When the gas-phase reaction Mn(iPr-fmd)2 → Mn(iPr-fmd) + iPr-fmd (iPr-fmd: N,N'-diisopropylformamidinato) is calculated with r2SCAN-D4//PBE0-D3(BJ) (remark: not checked against measurements), the bond dissociation enthalpy, ΔH_298 is 371.5 kJ mol⁻¹.
When a 3-atom Ir cluster on monolayer MoSe2 (lowest form found, unreacted with the surface) is calculated with GGA-PBEsol (remark: the same calculation in r2SCAN+rVV10 missed its lab check), the energy per metal atom referenced to the bulk phase of the metal is 3.58 eV and the Eb = (E_slab + n E_atom − E_cluster/slab)/n is 4.80 eV.